DFT results

compound & symmetry & case & functional & remark & result \\
\hline
monoclinic CuBSe2 & No. 12 & I-on-Se substitution (3-fold site), on 1 of 16 sublattice sites & PBEsol & - & density of states within about 0.4 eV of the Fermi level 0.262 states/eV per atom \\
orthorhombic SiC & No. 44 & - & LDA & - & density of states within about 0.4 eV of the Fermi level 0.207 states/eV per atom \\
monoclinic W3VS7Se & No. 6 & neutral vacant S site (site 4 of 7), 24-atom simulation cell & HSE06+D3(BJ) & - & density of states within about 0.4 eV of the Fermi level 0.214 states/eV per atom \\
NiZn2O4 & Imma & - & LDA & - & density of states within about 0.4 eV of the Fermi level 0.375 states/eV per atom \\
monoclinic PdAl3 & No. 11 & Cd-on-Al substitution (3-fold site), 5.56% Cd doping & LDA & - & density of states within about 0.4 eV of the Fermi level 0.274 states/eV per atom \\
orthorhombic Zr3Pt3AlGa2 & No. 38 & - & LDA & - & density of states within about 0.4 eV of the Fermi level 0.389 states/eV per atom \\
monoclinic Fe3Co3Pt2Ni2 & No. 6 & Ir-on-Pt substitution (14-fold site), on 1 of 6 sublattice sites & HSE06 & doubtful: the cells may be in different spin or electronic states, so their differences needn't come from the stated change & density of states within about 0.4 eV of the Fermi level 0.309 states/eV per atom; spin polarisation near the Fermi level -37.43 %; net spin moment of the cell 53.52 μB; largest spin moment on one atom 3.318 μB \\
hexagonal Ti4SnC2P & No. 187 & Sc-on-Ti substitution (site 2 of 2), on 1 of 16 sublattice sites & PBEsol & - & density of states within about 0.4 eV of the Fermi level 0.414 states/eV per atom \\
tetragonal SrCuO2 & - & vanadium-on-Sr substitution, on 1 of 8 sublattice sites & r2SCAN & - & density of states within about 0.4 eV of the Fermi level 0.219 states/eV per atom; spin polarisation near the Fermi level 21.74 %; net spin moment of the cell 1.86 μB; largest spin moment on one atom 1.737 μB \\
orthorhombic MgY2Rh4P3 & No. 21 & Lu-on-Y substitution, on 1 of 6 sublattice sites & r²SCAN+SOC & - & density of states within about 0.4 eV of the Fermi level 0.407 states/eV per atom \\
hexagonal Pt2Zn3Sn2 & No. 194 & In-on-Zn substitution (9-fold site), on 1 of 18 sublattice sites & HSE06 & - & density of states within about 0.4 eV of the Fermi level 0.225 states/eV per atom \\
pyrite-type RuO2 & - & - & LDA & - & density of states within about 0.4 eV of the Fermi level 0.548 states/eV per atom \\
hexagonal Th5Pb3 & No. 193 & - & BEEF-vdW & - & density of states within about 0.4 eV of the Fermi level 1.065 states/eV per atom \\
tetragonal La8Ge5As & No. 82 & neutral As on the Ge site (site 1 of 2), 28-atom simulation cell & HSE06 & - & density of states within about 0.4 eV of the Fermi level 0.594 states/eV per atom \\
tetragonal HfMnAu4 & No. 123 & - & PBEsol & - & density of states within about 0.4 eV of the Fermi level 0.419 states/eV per atom; spin polarisation near the Fermi level 18.06 %; largest spin moment on one atom 3.981 μB \\
monoclinic InGa3N2As2 & No. 6 & neutral vacant As site (next to 4 Ga), 32-atom simulation cell & r²SCAN+SOC & - & density of states within about 0.4 eV of the Fermi level 0.088 states/eV per atom \\
HfZr5Cu10 & I4/mmm & - & r2SCAN & - & density of states within about 0.4 eV of the Fermi level 0.601 states/eV per atom; energy of mixing from Zr3Cu5 and Hf3Cu5 in the P4/mmm structure -1.795 meV/atom \\
tetragonal Ti2Ru & No. 139 & Mo-on-Ti substitution, on 1 of 18 sublattice sites & r²SCAN+SOC & - & density of states within about 0.4 eV of the Fermi level 0.838 states/eV per atom \\
tetragonal La2Pt3InGa4 & No. 115 & - & PBEsol & - & density of states within about 0.4 eV of the Fermi level 0.566 states/eV per atom \\
rhombohedral Mg4Pd3 & No. 148 & Li-on-Pd substitution, on 1 of 12 sublattice sites & r2SCAN & doubtful & density of states within about 0.4 eV of the Fermi level 0.363 states/eV per atom \\
D022 NbAl3 & - & Sc-on-Nb substitution, 20% Sc doping & r²SCAN+rVV10 & - & density of states within about 0.4 eV of the Fermi level 0.276 states/eV per atom \\
trigonal Pd3Ni3Ge2Si & No. 157 & - & optPBE-vdW & - & density of states within about 0.4 eV of the Fermi level 0.305 states/eV per atom \\
monoclinic Hf2TiN2 & No. 12 & O-on-N substitution (next to 5 Hf and 1 Ti), on 1 of 12 sublattice sites & r2SCAN & - & density of states within about 0.4 eV of the Fermi level 0.412 states/eV per atom \\
V3P & Pm-3n & neutral O interstitial, 32-atom cell & r²SCAN-L & doubtful: the average over energy may be far from the value at the Fermi level itself, and can even change the other way & density of states within about 0.4 eV of the Fermi level 0.620 states/eV per atom \\
Ba3Al5 & P63/mmc & Ge substituting for Al (3-fold site), 1 in 20 & r²SCAN+SOC & - & density of states within about 0.4 eV of the Fermi level 0.404 states/eV per atom \\
tetragonal Nb2AlSb3 & No. 115 & Si-on-Sb substitution (8-fold site), on 1 of 24 sublattice sites & SG4 & - & density of states within about 0.4 eV of the Fermi level 0.291 states/eV per atom \\
monoclinic VMo4Ge3 & No. 15 & neutral vacant Ge site (next to 2 Ge and 8 Mo), 32-atom simulation cell & HSE03 & - & density of states within about 0.4 eV of the Fermi level 0.560 states/eV per atom \\
trigonal Ni2AuInSb & No. 156 & neutral Ni self-interstitial, 45-atom simulation cell & BLYP & - & density of states within about 0.4 eV of the Fermi level 0.451 states/eV per atom \\
rhombohedral Ta6VC7 & No. 166 & W-on-Ta substitution (site 1 of 3), 5.56% W doping & rVV10 & - & density of states within about 0.4 eV of the Fermi level 0.369 states/eV per atom \\
orthorhombic LaY2Mn4Sn4 & No. 71 & - & r2SCAN & - & density of states within about 0.4 eV of the Fermi level 0.618 states/eV per atom; spin polarisation near the Fermi level -52.29 %; largest spin moment on one atom 4.103 μB; energy of mixing from La3Mn4Sn4 and Y3Mn4Sn4 in the Immm structure -10.29 meV/atom \\
rock-salt HfC & Fm-3m & Ga substituting for Hf, 1 in 16 & LDA & - & density of states within about 0.4 eV of the Fermi level 0.216 states/eV per atom \\
monoclinic Pd5Au2Zn2 & No. 12 & neutral vacant Pd site (next to 2 Au, 6 Pd and 4 Zn), 36-atom simulation cell & HSE06 & - & density of states within about 0.4 eV of the Fermi level 0.288 states/eV per atom \\